First-principles data

1. a free-standing (111) film of 5 cation layers cut from polar orthorhombic (Pca21) Hf0.5Zr0.5O2, polar axis c, Hf and Zr in alternate planes, with 1 HF taken up on each face per 45 Å² cell: LDA on r2SCAN+rVV10 geometries (remark: not checked against measurements) E_rel of the parent crystal (reference: bulk monoclinic P21/c) 43.3 meV per cation
2. unsupported 8-cation-layer (101) slab cleaved from ferroelectric o-HfO2 (Pca21), polar axis c, with 1 × (O²⁻ added on the positive face and O²⁻ taken off on the negative face) per 36 Å² cell: r2SCAN+rVV10 (remark: not checked against measurements) E_rel of the parent crystal (reference: bulk monoclinic P21/c) 44.8 meV per cation, electron potential energy in vacuum outside the positive polar surface minus that outside the negative one 1.32 eV, change in ionization potential relative to the bare film (from the bulk VBM, averaged over both surfaces) -0.66 eV
3. a free-standing (111) film of 2 cation layers cut from polar orthorhombic (Pca21) ZrO2, polar axis c, with 4 × (O replaced by 2 F) on each face per 46 Å² cell, faces named by its polarization as cut: PBEsol on r2SCAN+rVV10 geometries (remark: not checked against measurements) E_rel of the parent crystal (reference: bulk monoclinic P21/c) 52.3 meV per cation